DFT results

At the MACE-MPA-0+D3(BJ) (machine-learned potential) level, potassium iridium sulfide (KIrS2) [P-3m1, no. 164] shows a volume of 20 Å³/atom. According to PBEsol, Ga2SiO5 [Cmcm, no. 63] has an onset of strong absorption (10 per μm) of 4.753 eV, a reflectance at 589 nm of 10.65 %, a refractive index at 589 nm of 1.969, an extinction coefficient at 589 nm of 0.000, a refractive index at 193 nm of 2.260 and an extinction coefficient at 193 nm of 0.437.